clean m-HfO2(001), C atom (bonded to 3 H and Si; one of 3 alike) of intact adsorbed SiMe4, adsorbed at a surface density of 0.95 × 10¹⁴ per cm²; HSE06 ΔSCF on r2SCAN+rVV10 geometries (remark: its lab check passed, but had no case like this; the surface is metastable, as it has a lower form); C 1s core-level binding energy (CLBE, from the surface's pre-adsorption vacuum level, aligned to one measured peak): 289.70 eV
α-cristobalite SiO2(101) with 4.9 single silanols per nm², C atom (in C9H17N2O3Ti; bonded to H and 2 C; C-C 1.34 to 1.49 Å) of the adsorbed product of the step O-Ti(C5H5)(NMe2)2* + O3 → O-Ti(NMe2)2(C5H5O3)* (earlier: TiCp(NMe2)3 binds at O-H and loses NMe2 as HNMe2), coverage 0.61 per nm²; PBEsol ΔSCF on r2SCAN+rVV10 geometries (remark: its lab check passed, but had no case like this; the product may have lower forms); C 1s core-level binding energy (CLBE, from the surface's pre-adsorption vacuum level, aligned to one measured peak): 289.70 eV